Compound, Space group, System, Functional, Conduction band minimum below the vacuum level [eV]
K2RuCl4Br2, I4/mmm, "(101) surface, t_film = 11.4 Å", DFT (r2SCAN), 5.59
magnesium manganese chloride Mg2MnCl6, -, "neutral Mn on the Mg site (Mn_Mg) in a sheet, 27 atoms per supercell", hybrid DFT (HSE06), 2.93